dissociative electron attachment to gas-phase OsO₂Cl₂ yielding O⁻ and OsOCl₂ by r²SCAN-D4//ωB97X-D3(BJ) (remark: not checked against measurements) → thermochemical threshold energy at 0 K 3.66 eV
interstitial Cu impurity in a-Si:H with hydrogen concentration of 10 at.%, charge state q = 0, lowest-energy site per supercell, averaged over supercells by PBEsol on r²SCAN geometries (remark: not checked against measurements; a learned potential made the glass; charge or spin leaves the guest in some cells; the glass settled further in some cells) → solution energy (against bulk Cu) 0.20 eV, solution energy (against a free Cu atom) -3.87 eV
amorphous TiO₂ surface bearing 4.1 OH groups per nm², reaction O-H* + HfCl4 → O-HfCl3* + HCl at a full inhibitor layer of bis(dimethylamino)dimethylsilane (bound by SiMe2(NMe2)2 + H* → SiC4H12N* + C2H7N; 2.0 per nm²), A = 1.46 nm² per cell by r²SCAN+rVV10 (remark: not checked against measurements; one patch of a glass that a learned potential made; the separated products may be too high) → reaction energy (from the separated reactants to the separated products) -0.15 eV
amorphous oxide with a metal composition of In:Ga:Zn = 1:3:2, Zn atom (bonded to 5 O; to 4 O without the defect; 3.46 Å from the defect) at an O vacancy (charge +2; the missing O was bonded to 3 Ga; nearest metals Ga at 1.7 Å, Ga at 1.9 Å, Zn at 3.1 Å, Zn at 3.3 Å and Ga at 3.4 Å) by HSE06 on r²SCAN geometries (remark: such values missed their lab check; a learned potential made the glass; includes a lasting rearrangement of the glass) → quadrupole coupling C_Q of ⁶⁷Zn -19.7 MHz
gaseous TiH3Cl⁺, doublet, rearranged, cation of: chlorotrihydridotitanium by ωB97X-D3(BJ) → zero-point energy 0.618 eV, lowest harmonic wavenumber 182 cm-1, highest harmonic wavenumber 4051 cm-1
bare Mo(110), ordered monolayer of the thiol C10H5F17S (R-SH → RS* + ½ H2, R = 1H,1H,2H,2H-perfluorodecyl), 3.58 molecules per nm², 1 per cell by optB88-vdW on rev-vdW-DF2 geometries (remark: not checked against measurements; noisy by about 0.05 eV) → work function of the uncoated surface 4.85 eV
alpha-quartz SiO2 in P3221, F on O's site, net spin 1 μB at charge 0 and 0 μB at charge -1, in a metastable form at charge 0 by DD-r²SCAN (remark: one charge is never the lowest (negative U); it has rearranged away from the named sites; such values missed their lab check) → vertical emission energy if radiative (electron capture at charge 0) 0.78 eV, vertical photoionization energy (electron release from charge -1) 7.11 eV, vertical emission energy if radiative (hole capture at charge -1) 3.48 eV, vertical photoionization energy (hole release from charge 0) 9.80 eV
gas-phase dissociative ionization e⁻ + Ta(O)Me2 → TaMe2⁺ + O + 2 e⁻ by ωB97M-V//ωB97X-D3(BJ) (remark: not checked against measurements) → thermochemical threshold energy at 0 K 14.78 eV
hexagonal lanthana in P-3m1, trigonal, vacancy–Ge defect pair (V_{O}–Ge_{La}), most stable configuration of each charge state by DFT-HSE06 (remark: not checked against measurements) → lowest principal value of the elastic dipole (positive if it expands the crystal) (charge -1, Fermi level at the valence band top) 3.0 eV, middle principal value of the elastic dipole (positive if it expands the crystal) (charge -1, Fermi level at the valence band top) 5.4 eV, highest principal value of the elastic dipole (positive if it expands the crystal) (charge -1, Fermi level at the valence band top) 7.6 eV
low-density non-crystalline InGaZnO₄ (mass density 5.24 g/cm³), O vacancy (charge +1; the missing O was bonded to 1 Ga and 2 Zn; nearest metals Ga at 1.8 Å, Zn at 2.0 Å, Zn at 2.2 Å, Zn at 3.0 Å and Ga at 3.6 Å) by HSE06 on r²SCAN geometries (remark: not checked against measurements; a learned potential made the glass; this form is never the stable one in HSE06) → standard deviation of the whole ESR pattern from In, Ga and H hyperfine splittings 55.0 mT, standard deviation of the whole ESR pattern from In, Ga and H hyperfine splittings (without the nucleus that adds most) 7.3 mT, participation ratio of the spin (as a share of a cell of about 170 atoms) 0.039
H-precovered 4H-SiC(000-1) surface with bilayer steps, bare only where the reaction needs open sites, reaction SiH3CH3(g) → SiH2CH3* + H* (dissociative adsorption; SiH2CH3 goes to the C atom and H to the Si atom) at an atom of a step's edge and a top atom bonded to it (bare Si and bare C), A = 2.62 nm² per surface cell by r²SCAN+rVV10 → Bader charge of the reacting C atom at the transition state -2.78 e, Bader charge of the reacting H atom at the transition state -0.78 e
an isolated pair of neutral Li and As atoms, lowest electronic state found, head-on collision, by centre-of-mass energy by scalar-relativistic Hartree-Fock (remark: not checked against measurements) → distance of closest approach (at 1 eV) 1.831 Å, distance of closest approach (at 3 eV) 1.612 Å, distance of closest approach (at 10 eV) 1.269 Å, distance of closest approach (at 30 eV) 0.933 Å, distance of closest approach (at 100 eV) 0.664 Å, distance of closest approach (at 300 eV) 0.4602 Å
single gas-phase pair of neutral Al and Ca atoms, lowest-lying state found, classical elastic scattering, repulsive part of the interaction, vs. relative kinetic energy by scalar-relativistic ωB97M-V (remark: not checked against measurements) → momentum-transfer cross section (at 100 eV) 3.36 Å², momentum-transfer cross section (at 300 eV) 1.75 Å², momentum-transfer cross section (at 1000 eV) 0.757 Å², momentum-transfer cross section (at 3000 eV) 0.325 Å²
a-WO₃ with 4.1 OH/nm² (W native oxide model), trichloro(cyclopentadienyl)hafnium adsorbed, A = 1.46 nm² per cell by optB88-vdW//r²SCAN+rVV10 (remark: not checked against measurements; one patch of a glass that a learned potential made) → molecular adsorption energy (negative if bound) -1.28 eV
amorphous Al₂O₃ surface bearing 7.2 OH groups per nm², dimethylbis(methylcyclopentadienyl)hafnium adsorbed, A = 2.22 nm² per cell by transition-state theory on r²SCAN+rVV10 (remark: not checked against measurements; includes a surface proton's move; one patch of a glass that a learned potential made; the slab has a lower form) → Arrhenius activation energy of molecular desorption (250 °C) 0.94 eV, log10 of the prefactor of molecular desorption in s⁻¹ (250 °C) 18.0, log10 of the rate constant of molecular desorption in s⁻¹ (150 °C) 6.7, log10 of the rate constant of molecular desorption in s⁻¹ (250 °C) 8.9, log10 of the rate constant of molecular desorption in s⁻¹ (350 °C) 10.3, log10 of the rate constant of molecular desorption in s⁻¹ (450 °C) 11.4
CrSi2-type HfSn₂, r2SCAN-optimized geometry by DFT-PBEsol → ballistic conductance per area (across the (0001) plane) 0.416 ×10¹⁵ S/m², ballistic conductance per area (across the (10-10) plane) 0.483 ×10¹⁵ S/m², ballistic conductance per area (across the (11-20) plane) 0.486 ×10¹⁵ S/m², ballistic conductance per area (across the (10-11) plane) 0.466 ×10¹⁵ S/m²